DFT results

RPA@r2SCAN run on Au2Al2SeS3 in P1, No. 1 finished: E_f = -0.86 eV atom⁻¹
LDA run on Y4N3 in I4/mmm, No. 139 finished: E_f = -1.77 eV atom⁻¹
PET-OMAD-S (machine-learned potential) run on SrAgCuGe2 in I-4m2, No. 119 finished: E_f = -0.36 eV atom⁻¹
GGA-PBEsol run on YAlGa in P-6m2, No. 187 (remark: doubtful: it relaxed to a cell whose proportions differ from the given one's by over 8%) finished: E_f = -0.63 eV atom⁻¹
HSE run on Ga2AlPTe3 in Cm, No. 8 finished: E_f = -0.46 eV atom⁻¹
LDA run on Ca2BiTaO6 in R-3, No. 148 (remark: doubtful: it includes the strain energy of another functional's geometry) finished: E_f = -2.86 eV atom⁻¹
GGA-PBEsol run on Cd3ZnSe4 in Cm, No. 8 finished: E_f = -0.58 eV atom⁻¹
GGA-PBEsol run on LaPdIn2Si in Imm2, No. 44 finished: E_f = -0.58 eV atom⁻¹
GGA-PBEsol run on Hg3Cd3SeTe5 in P3m1 finished: E_f = -0.26 eV atom⁻¹
LAK run on MoRu3Cu2 in P4/mmm, No. 123 (remark: doubtful: it includes the strain energy of another functional's geometry) finished: E_f = 0.32 eV atom⁻¹
r²SCAN run on MgScInS4 in Imma, No. 74 finished: E_f = -1.57 eV atom⁻¹
GGA-PBEsol run on Pb3Si5 in I-42m, No. 121 finished: E_f = 0.37 eV atom⁻¹
GGA-PBEsol run on B-type yttrium sesquioxide finished: E_f = -3.63 eV atom⁻¹ [experiment: Y2O3 (C): formation enthalpy -1905.3 kJ/mol (298 K)]
r²SCAN run on ScInN2 in R-3m, No. 166 finished: E_f = -1.06 eV atom⁻¹
PET-OMAD-S (machine-learned potential) run on TaNb2Au6Al3 in Cmmm, No. 65 finished: E_f = -0.25 eV atom⁻¹
r2SCAN+D3(BJ) run on Na2BaSrP2 in P-4m2 finished: E_f = -0.96 eV atom⁻¹